| Crystal | Symmetry | System | Theory | Remark | Result |
|---|---|---|---|---|---|
| cubic diamond (carbon) | - | Ge_C-Mg_C complex, net spin 1 μB at charge +1 and 0 μB at charge 0 | hybrid DFT (HSE06) | it has rearranged away from the named sites; from an extrapolated curve; such barriers missed their lab check, and real ones can be far lower | classical h⁺ capture barrier (CCD curve crossing, q_initial = 0) 0.50 eV |
| Ru(C2O4)2(H2O)2²⁻ ion in water solution | - | octahedral, singlet, ligand bound by 4 carboxyl O; ligand, in any protonation state: oxalate | B3LYP-D4/C-PCM with no outer waters | - | minimum Ru–O_carboxyl bond distance 2.085 angstrom; longest Ru–O coordination bond length to a carboxyl donor atom 2.106 angstrom; Ru–O distance to the aqua ligand 2.172 angstrom |
| bare tetragonal SrTiO3(001), TiO2-ended | - | ordered monolayer of the phosphonic acid C10H6F17O3P (R-PO(OH)2 → RPO3H* + H*, R = 1H,1H,2H,2H-perfluorodecyl, H* on a surface anion), 3.3 molecules per nm², 1 per cell | rev-vdW-DF2 | this kind of calculation missed its lab check | molecular layer thickness, taken as the vertical distance from the uncoated surface's top atom to the layer's top atom, H not counted 14.6 angstrom |
| NH3-assisted aqueous reaction Si(NH2)2(OH)-OSiH3 + H2O (Si–O cleavage, Si oxynitride cluster model) | - | 3 further explicit waters, etchant at 1 mol/L, associative path | PBE0-D3(BJ)/SMD//B3LYP-D4 | this method missed its lab check | ΔG of the reactant complex vs. separated reactants (25 °C) 14.8 kJ/mol; free energy of TS1 (Si–O formation with H transfer) relative to the isolated reactants at 25 °C 50.1 kJ/mol; free energy of intermediate 1 (adduct) at 25 °C with respect to the separated reactants 8.8 kJ/mol; Gibbs energy ΔG of transition state 2 (transfer of hydrogen) relative to the infinitely separated reactants at 25 °C 20.3 kJ/mol; free energy of intermediate 2 (an adduct) with respect to the isolated reactants at 25 °C -16.4 kJ/mol; ΔG(TS3, 2 H transfers) vs. separated reactants at 25 °C 22.8 kJ/mol |
| (111)-oriented TiN with one NH on every N site of the next growth layer | - | F atom (in F3Ti; bonded to Ti; one of 3 alike) of the adsorbed product of the step N-H* + TiF4 → N-TiF3* + HF, coverage 1.08 per nm² | r2SCAN ΔSCF on r2SCAN+rVV10 geometries | not checked against measurements; an idealized termination; the product may have lower forms | F 1s binding energy shift relative to F bonded to Ti in gas-phase TiF4 (work function of the adsorbate-free surface added) -5.02 eV; F 1s BE shift, initial-state part (adsorbate-free surface WF added, reference: F bonded to Ti in gas-phase TiF4) -2.62 eV; F 1s BE shift due to final-state effects, referenced to F bound to Ti in TiF4 vapor (WF of the adsorbate-free surface added to the BE) -2.40 eV |
| gas-phase dissociative electron attachment e⁻ + LaH(OiPr)2 → La(OiPr)2⁻ + H | - | - | B2GP-PLYP-D3(BJ)//ωB97X-D3(BJ) | not checked against measurements | thermochemical threshold at 0 K 2.00 eV |
| InP (indium phosphide) | F-43m | N_P at the In core of the 30° Shockley partial dislocation, Burgers vector 1/6⟨112⟩, line along ⟨110⟩, glide plane (111), core structure: glide set, with its core atoms paired along the line, one defect per 16.7 Å of line | DFT (r2SCAN) | this method missed its lab check in Si | defect–dislocation binding energy for q = 0, positive for attraction 0.35 eV |
| (0001) face of ruthenium with 25% of its hcp hollows filled by oxygen in a 2×2 superstructure | - | surface Ru atom (bonded to H and 9 Ru; 1.2 Å below the adsorbate-free surface's top heavy atom) beside intact adsorbed 2,2,6,6-tetramethyl-3,5-heptanedione (enol), coverage 0.57 per nm² | RPBE ΔSCF on r2SCAN+rVV10 geometries | its lab check passed, but had no case like this | Ru 3d5/2 binding energy (referenced to the Fermi level, calibrated to one measured line) 279.54 eV; Ru 3d5/2 core-level shift with respect to the substrate line -0.46 eV |
| a 4-atom Fe cluster on monolayer MoSe2 | - | lowest form found, unreacted with the surface | HSE06+D3(BJ)//r2SCAN+rVV10 | the same calculation in r2SCAN+rVV10 missed its lab check; rests on an intact structure that is metastable against reacting with the surface; the flat form isn't level | Eb/n relative to isolated adatoms (positive = attractive) 0.75 eV; mean adsorption energy per atom relative to free atoms (positive = exothermic) 1.63 eV; ΔE of fission into supported clusters of size 2 and 2 1.72 eV |
| As-terminated In0.5Ga0.5As(001)/Al2O3 heterostructure | - | Al atom (bonded to 5 O at 1.78 to 1.98 Å; bonded to the added O; 1.6 Å into the amorphous Al2O3 from the interface) at an As dangling bond (backed by one Al, one Ga and one In) with added OH (charge 0; 0.6 Å into the In0.5Ga0.5As from the interface) in a stack | r2SCAN ΔSCF on HSE06 geometries | atoms' shifts narrowly missed their lab check; one small model of the interface; the alloy is an ordered stand-in; the frozen core made Al's shifts 12% off in test molecules | core-level shift (CLS) of Al 2p from its mean binding energy inside the pristine (defect-free) amorphous Al2O3 0.08 eV |
| F-43m AlP containing 3.8×10²⁰ cm⁻³ of O_P defects (1.56% of P sites) | - | periodic array of neutral dopants, at the undoped r2SCAN lattice, site symmetry 3m, no spin-orbit coupling | TASK on r2SCAN geometries | not checked against measurements | EV(doped) − EV(undoped) with the host cores aligned -0.008 eV; remaining spectral weight at the top of the valence band 95 %; atom-projected weight of O at the valence band edge EV 0.2 %; VBM spin splitting (minority − majority) 0.004 eV; dopant-induced CB edge shift (host-core reference) 0.016 eV; remaining spectral weight at the bottom of the conduction band 94 % |
| Mo vacancy near the interface of amorphous SiO2 on monolayer MoS2 | - | 3.1 Å into the monolayer MoS2 from interface 2, at a site bonded to 6 S | TASK | one site in one model; includes a wider rearrangement of the stack; the carrier is trapped on other atoms nearby; not converged with the cell's size; the same calculation in HSE06 missed its lab check | spacing of the (q/q−1) and (q+1/q) charge transition levels, U_eff = ε(q/q−1) − ε(q+1/q), at q = 0 0.94 eV; spacing of the (q/q−1) and (q+1/q) charge transition levels, U_eff = ε(q/q−1) − ε(q+1/q), at q = -1 0.53 eV |